Calculations on CoCuAg2 (space group P4/mmm) with DFT (r2SCAN) yield a mean density of states in a window of roughly ±0.2 eV centred on E_F of 0.420 states/eV per atom, a Fermi-surface average of v_F of 5.620 10⁵ m/s, a spin polarization around the Fermi energy of -33.85 % and a largest local magnetic moment (spin contribution) of 2.058 Bohr magnetons.